Calculated properties

## Zn2OSe in I-42d
r2SCAN meta-GGA results
remark: signs depend on the cell's orientation
electronic contribution to the Pockels coefficient r41: -0.57 pm/V
electronic contribution to the Pockels coefficient r63: -0.59 pm/V

## ScInSe3 in Cmc21
r²SCAN and r²SCAN+rVV10 results
remark: signs depend on the cell's orientation
electronic contribution to the Pockels coefficient r13: 0.92 pm/V
electronic contribution to the Pockels coefficient r23: 0.02 pm/V
electronic contribution to the Pockels coefficient r33: -0.62 pm/V
electronic contribution to the Pockels coefficient r42: 0.01 pm/V
electronic contribution to the Pockels coefficient r51: 0.95 pm/V